Computed values

PBEsol predicts that the band of the wag of CH2 bonded to C and Zn (mixed with the rock of CH3 bonded to C; one mode per cell) at the reacting site after the step O-SiMe3* + ZnEt2 → O-ZnEt* + SiMe3Et (earlier: SiMe3(NMe2) binds at O-H and loses NMe2 as HNMe2) on α-cristobalite SiO2(101) with 4.9 single silanols per nm² (1.6 nm² cell) (remark: not checked against measurements; the product may have lower forms) has an infrared band strength per cell for out-of-plane polarisation of 0.2 km/mol.